DFT results

Crystal, Space group, System, Functional, Remark, net spin moment [μB/atom]
Ta2VO6, C2/m, "(010) surface, 3.7 Å film", r2SCAN+rVV10, -, 0.33
Na2AuCoO4(010) surface, Amm2, 3.6 Å thin film, HISS, not the ground state, 0.25
copper(II) tantalate(100) surface, Imm2, 8.5 Å thin film, DFT-HSE06, -, 0.11
Li4NpO5, I4/m, -, PBEsol+U, -, 0.10
Fe4Ni5, Immm, -, DFT-PBEsol, -, 1.51
SrRh2O6(11-20) surface, P-31m, 5.2 Å thin film, DFT-HSE06, -, 0.00
TiPtAg, P2/m, -, DFT-r2SCAN, -, 0.37
NiCu(100) surface, Pnma, 7.0 Å thin film, HSEsol, -, 0.41
MnAgIn2SeS3, Cm, -, DFT-PBEsol, -, 0.53
NiNbO4(100) surface, C2/m, 11.4 Å thin film, DFT-PBEsol, -, 0.11
CFTS(100) surface, I-42m, 10.8 Å thin film, DFT-HSE06, not the ground state, 0.50
dinickel silicide, -, "thin (100)-oriented layer, ~8 Å thick, outermost Ni replaced by Co", PBEsol+SOC, -, 0.10